Calculated properties

PET-OMat-S (machine-learned potential) predicts that ZrHf2CBN [Pc, monoclinic] ((2+2) SL) has a ΔHf of -1.14 eV atom⁻¹. LAK gives MoVS2Se2 [P3m1] an electronic DOS in a window of about ±0.4 eV centered on the Fermi energy of 0.145 states/eV per atom, a spin polarization near the Fermi level of -31.57 % and a maximum local spin moment of 1.036 μ_B. DFT (PBE) predicts that TiZrPb2O6 [P4mm, tetragonal] ((2+2) SL) has a mean atomic volume of 14.4 A^3/atom. DFT (PBEsol) predicts that LaTeF [P63mc, hexagonal] has a hole effective mass (harmonic mean over directions) of 0.881 m₀, a G_Hill of 10.74 GPa, an isotropic Young's modulus in the Voigt–Reuss–Hill (VRH) scheme of 30.23 GPa, an elastic constant C11 of 82.15 GPa, an elastic constant C12 of 46.12 GPa and an elastic constant C13 of 28.90 GPa.